Calculated properties

According to r2SCAN meta-GGA, BaPdInGa [R3m] has an electron-phonon resistivity at 300 K of 64.2 uOhm cm. At the r2SCAN meta-GGA level, Ru5RhAl6 [P4/mmm, #123] shows an electron-phonon resistivity at 300 K of 9.1 uOhm cm. At the DFT (PBEsol) level, TiNbCN [P-3m1, #164] shows an electron-phonon resistivity at 300 K of 50.8 uOhm cm. At the DFT (PBEsol) level, NbWB [Cmcm] shows an electron-phonon resistivity at 300 K of 12.8 uOhm cm. At the r2SCAN meta-GGA level, ZnZr3Ti2 [P4/mmm, #123] (remark: doubtful) shows an electron-phonon resistivity at 300 K of 136.4 uOhm cm. At the DFT (PBEsol) level, Ag3In [Pmm2, #25] (remark: doubtful: the cells may differ in a second way, such as a distortion that only some of them made, so their differences needn't come from the stated change) shows an electron-phonon resistivity at 300 K of 5.3 uOhm cm. According to DFT (PBEsol), Sc3Zn2Sn [P4/mmm, #123] has an electron-phonon resistivity at 300 K of 34.6 uOhm cm. At the r2SCAN meta-GGA level, Hf2CSb [R-3m, #166] shows an electron-phonon resistivity at 300 K of 33.0 uOhm cm. At the r2SCAN meta-GGA level, TaRh2Cu [P4/mmm, #123] shows an electron-phonon resistivity at 300 K of 9.2 uOhm cm. According to DFT (PBEsol), Zr2Cu2GeSiP2 [P-4m2] has an electron-phonon resistivity at 300 K of 15.9 uOhm cm. At the DFT (PBEsol) level, TiVGe2Si2 [C2, #5] (on the lattice of TiNbGe2Si2) shows an electron-phonon resistivity at 300 K of 21.4 uOhm cm. At the DFT (PBEsol) level, TaV2Si6 [C222, #21] shows an electron-phonon resistivity at 300 K of 42.4 uOhm cm. According to DFT (PBEsol), ordered Hf1.5Zr0.5Rh [P4/mmm, #123] (on the lattice of Hf3TaRh2) has an electron-phonon resistivity at 300 K of 34.4 uOhm cm. According to DFT (PBEsol), Y3TiRu4 [P4/mmm, #123] has an electron-phonon resistivity at 300 K of 9.8 uOhm cm. According to r2SCAN meta-GGA, ScAlSi [I41md] (remark: doubtful) has an electron-phonon resistivity at 300 K of 35.7 uOhm cm. At the r2SCAN meta-GGA level, LaNiGe2Si [I4mm, #107] shows an electron-phonon resistivity at 300 K of 13.6 uOhm cm.